the Cl-decorated V_S near the interface between amorphous HfO2 and monolayer WS2 (1.5 Å from interface 1 in monolayer WS2) was studied in HISS (remark: one site in one model; includes a wider rearrangement of the stack; not checked against measurements), where its energy gain on capture of a free Cl atom (positive if bound) without change of the charge state 0 equals 2.78 eV.